Compound, Symmetry, Method, Heat of formation [eV atom⁻¹]
triclinic B3KS5, P1, AM05, -0.74